Simulation summary

4H-SiC [P6$_{3}$mc, No. 186], point defect Pd$_{\mathrm{Si}}$, 4H polytype, charge -1, spin 3/2, on the hexagonal site of Si, about C3v symmetry, nucleus: Si with 4 C at 1.83 to 1.90 Å, 3.09 Å from the atom with the most spin, mean of 6 alike | DD-PBE0 on HSE06 geometries (remark: the isotropic part lacks core polarization) | isotropic part of the ²⁹Si hyperfine tensor 0.51 MHz | axial component b of the ²⁹Si hyperfine tensor (A∥ = a + 2b) -0.25 MHz
Si-I, Zn$_{\mathrm{Si}}$–Pt$_{\mathrm{Si}}$ center, charge -1, spin 1/2, about Cs symmetry, nucleus: Si with 4 Si at 2.36 Å, 5.99 Å from the atom with the most spin, mean of 2 alike | PBEsol on HSE06 geometries (remark: sensitive to the k-mesh; the isotropic part lacks core polarization) | isotropic part of the ²⁹Si hyperfine tensor -31.4 MHz | axial component b of the ²⁹Si hyperfine tensor (A∥ = a + 2b) -0.83 MHz